- delta-molybdenum mononitride [P63mc, No. 186]: r2SCAN crystallographic density Dx 9.09 g/cm3, cohesion energy 5.72 eV per atom, density of states at the Fermi energy 0.337 per eV per atom [observed: MoN (hexagonal): density 9.18 g/cm³ (theoretical (full) density)]